Simulation summary

At the PBEsol level, the (010) surface of ZrO2 (space group Pca21) (15.2 Å film) shows an average nearest-neighbor distance of 2.065 Å, a height difference between the highest and lowest nuclei in the film of 14.34 Å and a closest atom–atom distance of 1.970 Å.
At the PBEsol level, a (110)-oriented surface of ordered Ge₀.₅Si₀.₅O₂ (space group I4₁md) (4.3 Å slab) shows an average nearest-neighbor distance of 1.752 Å, a height difference between the highest and lowest nuclei in the film of 4.028 Å and a closest atom–atom distance of 1.712 Å.
At the PBEsol level, a (100)-oriented surface of TiWO₄ (space group I4̄m2) (7.8 Å slab) shows an average nearest-neighbor distance of 1.890 Å, a height difference between the highest and lowest nuclei in the film of 6.738 Å and a closest atom–atom distance of 1.791 Å.
At the PBEsol level, a (110)-oriented surface of MoGeSi (space group I4mm) (11.5 Å slab) shows an average nearest-neighbor distance of 2.567 Å, a height difference between the highest and lowest nuclei in the film of 9.379 Å and a closest atom–atom distance of 2.498 Å.
At the PBE level, a (100)-oriented surface of LaGeSn (space group I4̄m2) (6.5 Å slab) shows an average nearest-neighbor distance of 2.862 Å, a height difference between the highest and lowest nuclei in the film of 4.956 Å and a closest atom–atom distance of 2.629 Å.
At the r²SCAN level, a (100)-oriented surface of SiO₂ (silica) (space group P2₁) (13.0 Å slab) shows an average nearest-neighbor distance of 1.590 Å, a height difference between the highest and lowest nuclei in the film of 10.77 Å and a closest atom–atom distance of 1.529 Å.
At the PBEsol level, a (110)-oriented surface of metacinnabar (mercury sulfide) (4.2 Å slab) shows an average nearest-neighbor distance of 2.464 Å, a height difference between the highest and lowest nuclei in the film of 2.456 Å and a closest atom–atom distance of 2.464 Å.
At the PBE level, a 2D form of In₆TeS₂Se₃ shows an average nearest-neighbor distance of 2.647 Å, a thickness d from the bottommost to the topmost atom of 5.636 Å, a unit-cell edge length a of 7.054 Å, an average bond length from Te to its 3 closest atoms of 2.865 Å and an average bond length from S to its 3 closest atoms of 2.566 Å.
At the PBE level, the (11-20) surface of In2CN (space group R-3m) (6.7 Å film) shows an average nearest-neighbor distance of 2.280 Å, a height difference between the highest and lowest nuclei in the film of 4.993 Å and a closest atom–atom distance of 2.224 Å.
According to PBE, a (100)-oriented surface of C54-titanium disilicide (4.8 Å slab) has an average nearest-neighbor distance of 2.465 Å, a height difference between the highest and lowest nuclei in the film of 3.472 Å and a closest atom–atom distance of 2.442 Å.
At the PBEsol level, a (110)-oriented surface of fluorite-type nickel disilicide (7.6 Å slab) shows an average nearest-neighbor distance of 2.311 Å, a height difference between the highest and lowest nuclei in the film of 5.692 Å and a closest atom–atom distance of 2.272 Å.
According to PBEsol, the (010) surface of PdAuIn4Sb4 (space group C222) (17.7 Å film) has an average nearest-neighbor distance of 2.792 Å, a height difference between the highest and lowest nuclei in the film of 15.01 Å and a closest atom–atom distance of 2.716 Å.
At the LDA level, a (112̄0)-oriented surface of Ti₂CN (space group R3̄m) (4.5 Å slab) shows an average nearest-neighbor distance of 2.052 Å, a height difference between the highest and lowest nuclei in the film of 3.097 Å and a closest atom–atom distance of 2.014 Å.
At the PBE level, a (101)-oriented surface of Co₂SrAs₂ (space group I4/mmm) (11.1 Å slab) shows an average nearest-neighbor distance of 2.457 Å, a height difference between the highest and lowest nuclei in the film of 10.12 Å and a closest atom–atom distance of 2.233 Å.
At the PBE+D3(BJ) level, a 2D form of ordered Sn₀.₅Ge₀.₅Se₂ (space group P2/m) (4 monolayers) shows an average nearest-neighbor distance of 2.616 Å, a thickness d from the bottommost to the topmost atom of 20.96 Å and a mean spacing of neighbouring layers of 5.939 Å.
According to PBE, a (110)-oriented surface of L10 ZnNi (7.7 Å slab) has an average nearest-neighbor distance of 2.489 Å, a height difference between the highest and lowest nuclei in the film of 5.956 Å and a closest atom–atom distance of 2.448 Å.